DFT results

SevenNet-l3i5 (machine-learned potential) run on monoclinic Sn2Ge5Se7 in C2/m, no. 12, -3% [001] uniaxial strain finished: energy relative to the unstrained structure = 3.145 meV per atom, uniaxial tensile stress (negative in compression) = -1.339 GPa